First-principles data

monoclinic hafnia [P21/c], W_Hf, μ_tot(q = -2) = 2 μB, μ_tot(q = -3) = 1 μB, q = -2 in a metastable atomic configuration | HSE06 (remark: one charge is never the lowest (negative U); the same atoms are lower as another defect; from an extrapolated curve; such values missed their lab check) | Franck–Condon relaxation energy in charge state -3 after a vertical transition from charge state -2 2.59 eV